{"formula": "Sb in place of one Ni atom 4.3 Å below the Al-terminated NiAl(100) surface", "xc": "BEEF-vdW on rescaled rev-vdW-DF2 geometries", "remark": "the same calculation in rev-vdW-DF2 missed its lab check on pure metals; the clean slab may be magnetic", "ΔE for host + SbH3(g) → host with Sb replacing one Ni + 3/2 H2(g) + Ni(s, ferromagnetic) [eV]": 2.64}
{"formula": "Hf in place of one Si atom 5.1 Å below the Si/Ti-terminated Ti5Si3(0001) surface", "xc": "rev-vdW-DF2", "remark": "this method missed its lab check on pure metals", "substitution energy of Hf for Si relative to bulk Hf and bulk Si [eV]": 3.75}
{"formula": "Pt in place of one Ti atom 0.2 Å below the TiN(100) surface", "xc": "BEEF-vdW on rescaled rev-vdW-DF2 geometries", "remark": "the same calculation in rev-vdW-DF2 missed its lab check on pure metals", "substitution energy of Pt for Ti relative to bulk Pt and bulk Ti [eV]": 5.16, "solute segregation energy (zero at the corresponding site 4.2 Å deep, negative where this site is more stable) [eV]": -2.11}
{"formula": "Zr on Ru's site in amorphous Ru80P20", "case": "mean over sites", "xc": "PBEsol on r2SCAN geometries", "remark": "not checked against measurements; a learned potential made the glass", "E_sub with μ_Zr and μ_Ru set to the bulk elements [eV]": -1.53}
{"formula": "single Nb_Al defect 4.7 Å beneath the Al-terminated (001) surface of θ-CuAl2", "xc": "BEEF-vdW on rescaled rev-vdW-DF2 geometries", "remark": "the same calculation in rev-vdW-DF2 missed its lab check on pure metals", "substitution energy of Nb for Al relative to bulk Nb and bulk Al [eV]": 0.17}
{"formula": "substitutional Ir on one Si site 0.4 Å below the Si-terminated NbSi2(10-12) surface", "xc": "rev-vdW-DF2", "remark": "this method missed its lab check on pure metals", "substitution energy of Ir for Si relative to bulk Ir and bulk Si [eV]": 1.16, "solute segregation energy (zero at the corresponding site 4.1 Å deep, negative where this site is more stable) [eV]": -0.29}
{"formula": "Pd in place of one Ti atom 0.6 Å below the Si/Ti-terminated C54-TiSi2(131) surface", "case": "axes a < b < c", "xc": "BEEF-vdW on rescaled rev-vdW-DF2 geometries", "remark": "the same calculation in rev-vdW-DF2 missed its lab check on pure metals", "substitution energy of Pd for Ti relative to bulk Pd and bulk Ti [eV]": 0.51, "solute segregation energy (zero at the corresponding site 4.6 Å deep, negative where this site is more stable) [eV]": -0.76}
{"formula": "RuAl(110) slab with one In atom substituted at the Al site 4.2 Å below its Al/Ru-terminated surface", "xc": "r2SCAN+rVV10 on rescaled rev-vdW-DF2 geometries", "remark": "the same calculation in rev-vdW-DF2 missed its lab check on pure metals; the slab may have a lower magnetic state", "substitution energy of In for Al (In referenced to gas-phase InH3 minus 3/2 H2, Al to solid Al) [eV]": 0.04}
{"formula": "Nb in place of one Si atom 1.9 Å below the Co/Si-terminated CoSi2(110) surface", "xc": "r2SCAN+rVV10 on rescaled rev-vdW-DF2 geometries", "remark": "the same calculation in rev-vdW-DF2 missed its lab check on pure metals", "substitution energy of Nb for Si relative to bulk Nb and bulk Si [eV]": 0.38, "solute segregation energy (zero at the corresponding site 3.8 Å deep, negative where this site is more stable) [eV]": -0.21}
{"formula": "Nb in place of one Ni atom 3.3 Å below the Ni/Si-terminated NiSi(010) surface", "case": "axes b < a < c", "xc": "r2SCAN+rVV10 on rescaled rev-vdW-DF2 geometries", "remark": "the same calculation in rev-vdW-DF2 missed its lab check on pure metals", "incorporation energy of Nb in place of Ni with respect to crystalline Nb and ferromagnetic crystalline Ni [eV]": 1.93, "solute segregation energy (zero at the corresponding site 5.0 Å deep, negative where this site is more stable) [eV]": -0.20}
{"formula": "Pd in place of one Al atom 2.2 Å below the Al/Rh-terminated RhAl(110) surface", "xc": "rev-vdW-DF2", "remark": "this method missed its lab check on pure metals", "substitution energy of Pd for Al relative to bulk Pd and bulk Al [eV]": 2.62, "solute segregation energy (zero at the corresponding site 4.3 Å deep, negative where this site is more stable) [eV]": 0.12}